Computed values

r²SCAN+rVV10//rev-vdW-DF2 run on reaction Ir(EtCp)(cod)* + O* → Ir(cod)* + cyclo[C(CH2CH3)(O)CHCHCHCH]* on Ir(211), cod: 1,5-cyclooctadiene (remark: the same calculation in rev-vdW-DF2 missed its lab check; an adsorbate's ring lies on the surface, and has nearly left its metal; the saddle is only one stage's, and another may be higher; the barrier may be far too high, as the path may not begin at the reactant's lowest pose; DFT didn't follow the whole path) finished: activation energy relative to the separately adsorbed reactants = 2.16 eV